Crystal; Symmetry; System; Functional; Remark; ¹⁷O nuclear quadrupole coupling e²Qq/h [MHz]; Local spin population from Voronoi analysis [electrons]
monoclinic HfO2; P21/c; C on O's site, charge -1, spin 1/2, on the O site with 4 Hf at a mean 2.20 Å, about C1 symmetry, nucleus: O with 4 Hf at 2.13 to 2.27 Å, 2.66 Å from the atom with the most spin; r²SCAN on HSE06 geometries; this charge is never the stable one; -0.69; 0.026
α-Al2O3; R-3c; Mg on Al's site next to a vacancy of Al, charge -1, spin 1/2, about C1 symmetry, nucleus: O with 3 Al at 1.86 to 1.92 Å, with the most spin; r²SCAN on HSE06 geometries; the ground state is unsure; -11.4; 0.701
α-quartz silica; P3_221; substitutional B on the Si site next to substitutional N on the O site (B_Si–N_O), charge 0, spin 1, about C1 symmetry, nucleus: O with 2 Si at 1.59 to 1.62 Å, 2.63 Å from the atom with the most spin; r²SCAN on HSE06 geometries; "the ground state is unsure; HSE06, which gave the structure, may spread the hole too far"; -4.94; 0.034
InGaZnO4; P2/m; Sn on In's site next to a vacancy of Zn, Ga and Zn ordered in rows, charge 0, spin 1/2, on the In site with 6 O at a mean 2.19 Å, about C1 symmetry, nucleus: O with 2 Ga at 1.89 to 1.91 Å and 1 Zn at 2.04 Å, 2.71 Å from the atom with the most spin; r²SCAN on HSE06 geometries; this charge is never the stable one; 4.46; 0.035